Simulation summary

When a (010) slab of orthorhombic BeZnTe2 [Pna2_1] (slab thickness = 12.4 Å) is calculated with rSCAN, the ionization potential (IP) is 5.58 eV. When the point defect Ge_i^0 in trigonal SrMgZn2Ge2 [P-3m1] (calculated in a cell of 24 atoms) is calculated with HSE, the average DOS within approximately ±0.4 eV of the Fermi level is 0.216 states/eV per atom.